We ran HSE06 on r²SCAN geometries on an In atom (neighbours O at 2.08, 2.28, 2.31, 2.38 and 2.47 Å; nearest metal Zn at 2.92 Å; 2.24 Å from the defect) with the most spin in its sphere at an O vacancy holding two H (charge +1; as one H on metal and a hydroxyl; the missing O was bonded to 1 In and 2 Ga; nearest metals Ga at 2.0 Å, Ga at 2.2 Å, In at 2.3 Å, Zn at 2.9 Å and Zn at 3.0 Å) in non-crystalline InGaZnO₄ (remark: not checked against measurements; a learned potential made the glass; it may ionize in a larger cell; this method's Ga and In couplings were 30 to 70% too small in two measured radicals; the isotropic part lacks core polarization; this form is never the stable one in HSE06) and found that its isotropic hyperfine interaction with the indium-115 nucleus is 6691 MHz, its ¹¹⁵In HFCC (smallest-magnitude principal component) is 6625 MHz, its ¹¹⁵In HFCC (intermediate-magnitude principal component) is 6628 MHz and its largest-magnitude principal value of the ¹¹⁵In hyperfine tensor is 6820 MHz.

We ran r²SCAN-D4/SMD//B3LYP-D4 on the aqueous cleavage of the Si-N bond of Si(NH2)(OH)2-NHSiH3 (a cluster model of silicon nitride) by F⁻ (3 further explicit waters, etchant at 1 mol/L, associative path) (remark: this method missed its lab check) and found that its relative Gibbs energy of intermediate 3 (adduct, 25 °C, separated reactants = 0) is 37.8 kJ mol⁻¹ and its ΔG of the product complex vs. separated reactants (25 °C) is -6.6 kJ mol⁻¹.

When an interstitial O₂ in amorphous InGaZnO_x (In:Ga:Zn = 2:1:1) (mean over sites beside voids) is calculated with HISS (remark: a learned potential made the glass; not checked against measurements, and a related check on crystals missed), the (0/2-) transition level below the conduction band is 0.92 eV, the (0/-) acceptor level below the conduction band is 1.01 eV and the (-/2-) double acceptor level below the conduction band is 0.83 eV.

When interstitial H at the coincidence interface of NiAl(110) with Ta-terminated WC-type TaN(0001) (one solute atom per 1.51 nm², matched at 13:20 surface cells, rotated by 16.1°, TaN strained by 1.5% and -0.6%) is calculated with DFT (r2SCAN) (remark: not checked against measurements; an idealized interface, with no sites tried inside the TaN), the most negative segregation energy from an interstitial site in bulk NiAl (negative if segregation is favoured) is -0.89 eV.

When W self-diffusion in bulk bcc W is calculated with DFT (r2SCAN) (remark: this method missed its lab check), the VFE of W is 3.56 eV and the self-interstitial formation energy E_f^SIA of W is 11.02 eV.

When N₂H₄* + Cl* -> NH₂NH* + HCl* on Rh (211) is calculated with rev-vdW-DF2 (remark: freeing the products takes more than this barrier; a reactant or product has no intact minimum), the d(N–H) at the transition state for the bond being cleaved is 2.39 Å, the H–Cl distance in the transition state, forming bond is 1.31 Å, the abs(ν_imag) at the TS, rigid slab is 234 cm^-1, the Bader charge on the adsorbate in the transition state (net) is -0.13 e and the ZPE difference between transition state and initial state is -0.17 eV.

When the aqueous cleavage of the Hf-O bond of Hf(OH)3-OZr(OH)3 (a cluster model of doped or mixed HfO2) by HF with H3O⁺ (3 further explicit waters, etchant at 1 mol/L, its parts already together, a path on which the metal first binds the new group) is calculated with ωB97M-V/SMD//B3LYP-D4 (remark: this method missed its lab check; includes the metal's uptake of water; the metal may hold too few waters; forms with a further bridge, which can be much lower, were left out), the relative Gibbs energy of the pre-reactive complex (25 °C, separated reactants as zero) is -123.7 kJ mol⁻¹, the activation free energy from the separated reactants to the first transition state (Hf–F bond formation) at 25 °C is -114.6 kJ mol⁻¹, the Gibbs free energy at 25 °C of intermediate Int1 (after the metal binds a new ligand other than water, before bond cleavage) referenced to the infinitely separated reactants is -188.4 kJ mol⁻¹, the G_rel of the 2nd TS (2 H transfers, T = 25 °C, zero at isolated reactants) is -121.2 kJ mol⁻¹, the relative free energy of the bond-intact second intermediate bearing a new non-aqua ligand on the metal (25 °C, sum of isolated reactants set to zero) is -196.8 kJ mol⁻¹ and the free energy at 25 °C of the third activated complex (cleavage of the Hf-O bond) with the separated reactants taken as zero is -126.4 kJ mol⁻¹.

We ran ωB97M-V//ωB97X-D3(BJ) on the gas-phase dissociation IrCp(C4H6)⁺ → Ir(C4H6) + Cp⁺ (ligand: butadiene) (remark: not checked against measurements) and found that its D(0 K) is 7.05 eV.